DFT (LDA) run on monoclinic dimagnesium tricarbide in No. 12, +3% isotropic strain within the (100) plane finished: calculated minimum direct energy gap = 1.955 eV
HSE12s run on orthorhombic Bi2GeO5 in No. 36, -0.75% isotropic strain within the (100) plane finished: calculated energy band gap = 3.98 eV; vs measured: Bi2GeO5 (orthorhombic, Cmc21): optical gap 3.35 eV (powder, nanostructure, from absorption edge near 370 nm, nanosheet microflowers, UV-vis diffuse reflectance)
hybrid DFT (HSE06) run on rhombohedral V2GeO in No. 160 (remark: doubtful: the cell isn't fully relaxed) finished: calculated energy band gap = 0.00 eV
hybrid DFT (HSE06) run on trigonal CMo2 in No. 164, -1.5% isotropic strain within the (10-10) plane finished: calculated energy band gap = 0.00 eV; vs measured: unstrained MoC0.5 (alloy, β, hexagonal, P63/mmc): band gap 0 eV (a metal, no gap)
DFT-PBEsol run on MoRu2Si in P4/mmm finished: volume per atom = 13.3 Å³/atom
AM05+SOC run on tetragonal calcium hafnium antimonide (CaHfSb) in No. 129 finished: calculated energy band gap = 0.00 eV
MACE-MPA-0 (machine-learned potential) run on tetragonal IrPtAl2 intermetallic in No. 123 finished: wavenumber of the lowest-lying optical phonon at the Brillouin zone centre (negative if imaginary) = 56.79 cm^-1
PET-OMat-S (machine-learned potential) run on monoclinic Al3BN2As2 in No. 8 finished: formation enthalpy = -0.54 eV/atom